Crystal  Symmetry  Theory  Calculated bandgap energy [eV]
MnNiO2  P2/m  LAK  0.68